First-principles data

Crystal; Symmetry; System; Method; Result
GeSiC2; P-4m2; +1.2% biaxial strain in the (001) plane; PET-OMAD-S (machine-learned potential); "strain energy per atom 3.632 meV atom⁻¹; mean in-plane stress σ∥ (positive = tensile) 4.296 GPa"
cubic GeSi₇; P-43m; under uniaxial strain of +2.4% in the [111] direction; DFT-r2SCAN; "strain energy per atom 6.722 meV atom⁻¹; tension-positive uniaxial stress 4.407 GPa"
tetragonal RuSn₂; I4/mcm; (110) in-plane biaxial strain of +2%, no out-of-plane cell relaxation; PET-OMAD-S (machine-learned potential); "strain energy per atom 12.80 meV atom⁻¹; mean in-plane stress σ∥ (positive = tensile) 5.123 GPa"
B2NP; R3m; +4.5% biaxial strain in the (10-10) plane; DFT-PBEsol; "strain energy per atom 56.37 meV atom⁻¹; mean in-plane stress σ∥ (positive = tensile) 21.39 GPa"
ZnTe; -; biaxial ε∥ = +0.75%, (111) plane; DFT-r2SCAN; "strain energy per atom 0.979 meV atom⁻¹; mean in-plane stress σ∥ (positive = tensile) 0.777 GPa"
trigonal InAl₂P₃; P3m1; biaxial ε∥ = +0.5%, (0001) plane; PET-MAD-S 1.6 (machine-learned potential); "strain energy per atom 0.530 meV atom⁻¹; mean in-plane stress σ∥ (positive = tensile) 0.776 GPa"
Ruddlesden-Popper Sr₂TiO₄; I4/mmm; +2.25% shear, axes [001] and [110]; DFT-PBEsol; "strain energy per atom 1.491 meV atom⁻¹; shear stress σs 1.580 GPa"
orthorhombic WPt₂; Immm; -2.25% strain along the [100] axis, no transverse cell relaxation; EAM (force field); "strain energy per atom 8.493 meV atom⁻¹; tension-positive uniaxial stress -7.874 GPa"
O3-type NaCoO₂; -; biaxial ε∥ = -1%, (0001) plane; DFT (LDA); "strain energy per atom 2.310 meV atom⁻¹; mean in-plane stress σ∥ (positive = tensile) -4.209 GPa"
monoclinic Zn₄SSe₃; Cm; biaxial ε∥ = -0.5%, (001) plane; PET-OMAD-S (machine-learned potential); "strain energy per atom 0.323 meV atom⁻¹; mean in-plane stress σ∥ (positive = tensile) -0.490 GPa"
orthorhombic AgHSe; Aem2; biaxial ε∥ = +1%, (100) plane; rVV10; "strain energy per atom 0.280 meV atom⁻¹; mean in-plane stress σ∥ (positive = tensile) 0.211 GPa"
Ba2LaTaO6; R-3; -3% biaxial strain in the (0001) plane; r²SCAN+D3(BJ)-ATM; "strain energy per atom 19.78 meV atom⁻¹; mean in-plane stress σ∥ (positive = tensile) -6.171 GPa"